First-principles data

## Fm-3m LaMg3(111) on P63/mmc BN(0001)
r2SCAN+rVV10 results
shortest distance across: 2.95 Å
interface dipole: 0.493 eV

## P63mc CdBr2(0001) [4H polytype]/I-42d CuInSe2(101)
r2SCAN+rVV10 with HSE06 band edges results
valence offset (film less substrate): -2.27 eV
conduction offset (film less substrate): 0.873 eV